wurtzite ZnO (P63mc), Sn on Zn's site, in its lowest form at each charge
functional: DD-r2SCAN
remark: unreliable, as a carrier is only weakly bound; not checked against measurements
gradient of formation energy against tensile biaxial strain, (001) plane, charge +1, p-type limit (EF at VBM): -145 meV/%
formation energy change per unit tensile strain under [100] uniaxial stress, q = +1, EF at the valence band maximum: -40 meV/%

InGaZnO4 (P2/m), Li on Zn's site next to W on In's site, with its cations ordered, in its lowest form at each charge
functional: DD-r2SCAN
remark: the supercell may bias an open shell's anisotropy; not checked against measurements
gradient of formation energy against tensile biaxial strain, (001) plane, charge +1, p-type limit (EF at VBM): 123 meV/%
formation energy change per unit tensile strain under [100] uniaxial stress, q = +1, EF at the valence band maximum: 20 meV/%

cubic yttria (Ia-3), substitutional aluminum impurity at the yttrium site (AlY), global-minimum configuration found for each charge state
functional: r²SCAN
remark: the supercell may bias an open shell's anisotropy; not checked against measurements
lowest (most negative or least positive) strain derivative of the formation energy among defect orientations, (001) biaxial tension, charge state +1, Fermi level at the valence band maximum: 86 meV/%
upper bound over defect orientations of the formation energy change per unit tensile biaxial strain in the (001) plane, charge +1, Fermi level at VBM: 120 meV/%
strain sensitivity of the defect formation energy under [110] uniaxial tensile stress, signed minimum over orientations (q = +1, Fermi level at VBM): 16 meV/%
maximum strain derivative of the defect formation energy over orientations, uniaxial tension along [110], charge state +1, Fermi level at the VBM: 63 meV/%

cubic indium(III) oxide, substitutional bromine impurity at the oxygen site (BrO), global-minimum configuration found for each charge state
functional: r²SCAN
remark: the supercell may bias an open shell's anisotropy; not checked against measurements
lowest (most negative or least positive) strain derivative of the formation energy among defect orientations, (001) biaxial tension, charge state +2, Fermi level at the valence band maximum: -237 meV/%
upper bound over defect orientations of the formation energy change per unit tensile biaxial strain in the (001) plane, charge +2, Fermi level at VBM: -95 meV/%
strain sensitivity of the defect formation energy under [110] uniaxial tensile stress, signed minimum over orientations (q = +2, Fermi level at VBM): -124 meV/%
maximum strain derivative of the defect formation energy over orientations, uniaxial tension along [110], charge state +2, Fermi level at the VBM: -28 meV/%

rhombohedral LAO (R-3c), substitutional nitrogen impurity at the oxygen site (NO), global-minimum configuration found for each charge state
functional: HSE06
remark: rough, as the host's stress is far from linear; the supercell may bias an open shell's anisotropy; not checked against measurements
rate of change of formation energy with (001) in-plane biaxial tensile strain at charge 0: -52 meV/%
dE_f/dε for uniaxial stress ∥ [100] (ε > 0 in tension, q = 0, min. over orientations): -54 meV/%
highest slope of formation energy vs. tensile strain among defect orientations, uniaxial stress along [100], charge 0: 20 meV/%

magnesia, substitutional cobalt impurity at the magnesium site (CoMg), global-minimum configuration found for each charge state
functional: HSE06
remark: the supercell may bias an open shell's anisotropy; not checked against measurements
gradient of formation energy against tensile biaxial strain, (001) plane, charge -1, p-type limit (EF at VBM): -50 meV/%
formation energy change per unit tensile strain under [110] uniaxial stress, q = -1, EF at the valence band maximum: -24 meV/%

ordered Hf0.5Zr0.5O2 (Pc), substitutional carbon impurity at the oxygen site paired with a substitutional fluorine impurity at the oxygen site (CO–FO), ordered phase of the alloy, minimum-energy defect configuration at each q
functional: HSE06
remark: the supercell may bias an open shell's anisotropy; not checked against measurements
gradient of formation energy against tensile biaxial strain, (001) plane, charge -2, p-type limit (EF at VBM): -124 meV/%
formation energy change per unit tensile strain under [100] uniaxial stress, q = -2, EF at the valence band maximum: 30 meV/%

HfO2 (Pca21), Mg on Hf's site next to N on O's site, in its lowest form at each charge
functional: DD-r2SCAN
remark: the supercell may bias an open shell's anisotropy; not checked against measurements
gradient of formation energy against tensile biaxial strain, (001) plane, charge +2, p-type limit (EF at VBM): -41 meV/%
formation energy change per unit tensile strain under [100] uniaxial stress, q = +2, EF at the valence band maximum: -9 meV/%